Calculated properties

Task: estimate the DFT-PBEsol result for a (001) slab of sodium iridium oxide Na2IrO4 (space group C2/m) (film thickness 5.2 Å).
Answer: density of states N(E) averaged over approximately EF ± 0.2 eV 0.644 states/eV per atom, spin polarization near EF 96.29 % and largest local spin magnetic moment μ_spin 0.450 μB

Task: estimate the DFT-PBEsol result for a (001) slab of BaPt4In6 intermetallic (space group I-42m) (film thickness 5.0 Å).
Answer: density of states N(E) averaged over approximately EF ± 0.2 eV 0.675 states/eV per atom

Q: What does DFT-HSE06 give for CaAuAgIn intermetallic (space group F-43m)?
A: The density of states N(E) averaged over approximately EF ± 0.2 eV is 0.340 states/eV per atom and the average vF is 10.12 10⁵ m/s.

Q: What does DFT-PBEsol give for a (10-11) slab of HfFe6Sn6 intermetallic (space group P6/mmm) (film thickness 4.1 Å) (remark: not the ground state)?
A: The density of states N(E) averaged over approximately EF ± 0.2 eV is 0.868 states/eV per atom, the spin polarization near EF is -7.04 % and the largest local spin magnetic moment μ_spin is 2.508 μB.

Q: What does SCAN+rVV10 give for SrSnS2F (space group P4/nmm)?
A: The density of states N(E) averaged over approximately EF ± 0.2 eV is 0.175 states/eV per atom.

Q: What does DFT-HSE06 give for the (110) surface of Hf5Co4Zn (space group P4/mmm) (4.4 Å film)?
A: The density of states N(E) averaged over approximately EF ± 0.2 eV is 0.358 states/eV per atom, the spin polarization near EF is 24.61 % and the largest local spin magnetic moment μ_spin is 1.430 μB.

Task: estimate the DFT-r2SCAN result for Ti4NbN4 (space group I4/m).
Answer: density of states N(E) averaged over approximately EF ± 0.2 eV 0.445 states/eV per atom

Q: What does DFT (LDA) give for MgRhCuSn intermetallic (space group F-43m)?
A: The density of states N(E) averaged over approximately EF ± 0.2 eV is 0.413 states/eV per atom and the average vF is 7.883 10⁵ m/s.

Task: estimate the r2SCAN+rVV10 result for Y4Al2O (space group I4/mmm).
Answer: density of states N(E) averaged over approximately EF ± 0.2 eV 0.436 states/eV per atom

Q: What does DFT-r2SCAN give for a (110) slab of Mg3IrCu intermetallic (space group Cmcm) (film thickness 8.6 Å) (remark: doubtful)?
A: The density of states N(E) averaged over approximately EF ± 0.2 eV is 0.354 states/eV per atom.

Q: What does DFT-r2SCAN give for the (001) surface of BaPdZn2 (space group Cmcm) (11.3 Å film)?
A: The density of states N(E) averaged over approximately EF ± 0.2 eV is 0.463 states/eV per atom.

Q: What does DFT-r2SCAN give for a (100)-oriented film of calcium indium nitride CaInN (~11 Å thick, indexed on the ordered crystal's axes, outermost In replaced by Tl)?
A: The density of states N(E) averaged over approximately EF ± 0.2 eV is 0.202 states/eV per atom.

Q: What does DFT-r2SCAN give for a (10-10)-oriented film of Sr2RhGa6 intermetallic (~10 Å thick, indexed on the ordered crystal's axes, outermost Ga replaced by In)?
A: The density of states N(E) averaged over approximately EF ± 0.2 eV is 0.458 states/eV per atom.

Q: What does DFT-r2SCAN give for the (11-20) surface of Ba2AuCu (space group R3m) (11.4 Å film)?
A: The density of states N(E) averaged over approximately EF ± 0.2 eV is 0.634 states/eV per atom.

Q: What does r2SCAN+SOC give for ordered Ge2.5Si1.5C (space group Imm2)?
A: The density of states N(E) averaged over approximately EF ± 0.2 eV is 0.077 states/eV per atom.

Q: What does r2SCAN+rVV10 give for a (010) slab of barium copper oxide Ba2Cu3O5 (space group Immm) (film thickness 5.9 Å)?
A: The density of states N(E) averaged over approximately EF ± 0.2 eV is 0.517 states/eV per atom.

Task: estimate the r2SCAN+rVV10 result for a (110) slab of Ti2WNi intermetallic (space group P4/mmm) (film thickness 10.9 Å).
Answer: density of states N(E) averaged over approximately EF ± 0.2 eV 1.095 states/eV per atom

Task: estimate the DFT (LDA) result for a (101) slab of Ag2Cu intermetallic (space group P4/nmm) (film thickness 8.2 Å).
Answer: density of states N(E) averaged over approximately EF ± 0.2 eV 0.313 states/eV per atom

Task: estimate the DFT-PBEsol result for a (001) film of Nb2VC2 (about 11 Å thick (on the ordered crystal's own axes), with Cr for the outermost V).
Answer: density of states N(E) averaged over approximately EF ± 0.2 eV 0.593 states/eV per atom, spin polarization near EF 25.53 % and largest local spin magnetic moment μ_spin 1.784 μB

Task: estimate the DFT-r2SCAN result for a (10-10) slab of zirconium oxide Zr3O (space group R-3c) (film thickness 6.5 Å).
Answer: density of states N(E) averaged over approximately EF ± 0.2 eV 0.658 states/eV per atom

Q: What does HSE12 give for a (110)-oriented film of Zr3Fe2Rh intermetallic (slab thickness ca. 9 Å, Miller indices {110} in the underlying cubic lattice, Co substitution at the outermost Fe positions)?
A: The density of states N(E) averaged over approximately EF ± 0.2 eV is 0.346 states/eV per atom, the spin polarization near EF is -5.97 % and the largest local spin magnetic moment μ_spin is 2.205 μB.

Task: estimate the vdW-DF3-opt2 result for the (010) surface of V9Cu (space group Cmmm) (7.9 Å film).
Answer: density of states N(E) averaged over approximately EF ± 0.2 eV 1.344 states/eV per atom

Q: What does DFT-r2SCAN give for a (010) slab of calcium iridium germanide Ca3Ir2Ge4 (space group C2/m) (film thickness 8.6 Å)?
A: The density of states N(E) averaged over approximately EF ± 0.2 eV is 0.388 states/eV per atom.

Task: estimate the DFT (LDA) result for YNi4GaAl2 intermetallic (space group R-3m).
Answer: density of states N(E) averaged over approximately EF ± 0.2 eV 0.436 states/eV per atom